Q: What does optB88-vdW//r²SCAN+rVV10 give for the reaction O-H* + MoO2Cl2 → O-MoO2Cl* + HCl at a full inhibitor layer of 2,2,6,6-tetramethyl-3,5-heptanedione (enol) (bound by Hthd + OH* → C11H19O2* + H2O; 1.4 per nm²), less one molecule per cell, on amorphous SiO2 with 4.1 OH per nm² (1.45 nm² cell) (remark: not checked against measurements; one patch of a glass that a learned potential made; the slab has a lower form)?
A: The TS energy relative to separated reactants is -0.40 eV, the activation energy from the adsorbed state is 0.57 eV, the reaction energy from the separated reactants to the adsorbed products is -0.85 eV and the reaction energy from the separated reactants to the separated products is -0.35 eV.

Task: estimate the rev-vdW-DF2//r²SCAN+rVV10 result for the reaction HfI4 → HfI4* (between the inhibitors) at a full inhibitor layer of 3-hexyne (bound by hexyne → C6H9* + ½ H2; 3.2 per nm²), less one molecule per cell, on clean Ru(0001) surface (surface cell area 1.57 nm²) (remark: not checked against measurements; the inhibitors move aside, over an unknown barrier; the top may be a constrained point on the way into the layer).
Answer: TS energy relative to separated reactants 0.00 eV and activation energy from the adsorbed state 0.46 eV

Task: estimate the r²SCAN+rVV10 result for the reaction MoCl5 → MoCl4* + Cl* at a full inhibitor layer of 1-hexyne (bound by BuCCH → C6H9* + ½ H2; 5.4 per nm²), less one molecule per cell, on clean W(110) surface (surface cell area 1.48 nm²) (remark: not checked against measurements; an unconfirmed saddle; other bonds change too; the inhibitors move aside, over an unknown barrier; the top may be a constrained point on the way into the layer).
Answer: TS energy relative to separated reactants -0.87 eV and inhibitor-induced shift in transition-state energy (inhibited minus uninhibited surface, each at its best site) 5.89 eV

Task: estimate the rev-vdW-DF2//r²SCAN+rVV10 result for the reaction O-[C3H9Si]* + MoOF4 → O-MoOF3* + [C3H9Si]F at a full inhibitor layer of (dimethylamino)trimethylsilane (bound by SiMe3(NMe2) + H* → SiC3H9* + C2H7N; 2.7 per nm²) on amorphous Al$_{2}$O$_{3}$ with 7.2 OH per 100 Å² of surface (surface cell area 1.11 nm²) (remark: not checked against measurements; an unconfirmed saddle; one patch of a glass that a learned potential made; the slab has a lower form).
Answer: TS energy relative to separated reactants 0.44 eV and activation energy from the adsorbed state 0.88 eV

Task: estimate the r²SCAN+rVV10 result for the reaction O-H* + Ru(EtCp)2 → O-Ru(EtCp)* + EtCpH (Ru(EtCp)2 = bis(ethylcyclopentadienyl)ruthenium) at a full inhibitor layer of butylphosphonic acid (bound by BuPO3H2 + OH* → PC4H10O3* + H2O; 3.3 per nm²) on amorphous HfO$_{2}$ with 6.7 OH per 100 Å² of surface (surface cell area 1.19 nm²) (remark: not checked against measurements; one patch of a glass that a learned potential made).
Answer: TS energy relative to separated reactants 2.81 eV, activation energy from the adsorbed state 3.60 eV, inhibitor-induced shift in transition-state energy (inhibited minus uninhibited surface, each at its best site) 2.14 eV, reaction energy from the separated reactants to the adsorbed products 2.75 eV and reaction energy from the separated reactants to the separated products 2.02 eV

Task: estimate the r²SCAN+rVV10 result for the reaction N-H* + Ru(EtCp)2 → N-Ru(EtCp)* + EtCpH (Ru(EtCp)2 = bis(ethylcyclopentadienyl)ruthenium) at a full inhibitor layer of acetic acid (bound by AcOH + NH2* → C2H3O2* + NH3; 4.3 per nm²), less one molecule per cell, on a-Si$_{3}$N$_{4}$ with 4.3 NH$_{2}$/nm² and 4.3 NH/nm² (surface cell area 1.16 nm²) (remark: not checked against measurements; a spectator ligand has slipped on or left its metal; an unconfirmed saddle; its edge-sharing tetrahedra may be unusually reactive; one patch of a glass that a learned potential made; the slab has a lower form).
Answer: TS energy relative to separated reactants 2.22 eV, activation energy from the adsorbed state 3.19 eV and inhibitor-induced shift in transition-state energy (inhibited minus uninhibited surface, each at its best site) 0.60 eV

Q: What does rev-vdW-DF2//r²SCAN+rVV10 give for the reaction HfCp(NMe2)3 → Hf(C5H5)(NMe2)2* + NMe2* (HfCp(NMe2)3 = (cyclopentadienyl)tris(dimethylamido)hafnium) at a full inhibitor layer of trichloro(propyl)silane (bound by Si(nPr)Cl3 → SiC3H7Cl2* + Cl*; 2.0 per nm²) on bare Cu(111) (1.48 nm² cell) (remark: not checked against measurements; an unconfirmed saddle; the inhibitors move aside, over an unknown barrier)?
A: The TS energy relative to separated reactants is 0.89 eV, the activation energy from the adsorbed state is 1.64 eV and the inhibitor-induced shift in transition-state energy (inhibited minus uninhibited surface, each at its best site) is 1.09 eV.